- rhombohedral La4O12Ti3 in R-3, rhombohedral: G0W0 from r²SCAN, before the exciton calculated band gap by G0W0, before the exciton 4.90 eV
- O4SiZn2-III: G0W0 from r²SCAN, before the exciton calculated band gap by G0W0, before the exciton 5.81 eV